Computed values

BEEF-vdW on rev-vdW-DF2 geometries predicts that an ordered monolayer of the phosphonic acid C8H19O3P (R-PO(OH)2 → RPO3* + H2, R = octyl) on unmodified copper (100) (5.26 molecules per square nanometre, with 2 in the computational cell) (remark: this kind of calculation missed its lab check; such changes were mostly too negative) has a change in work function on coating of 0.57 eV.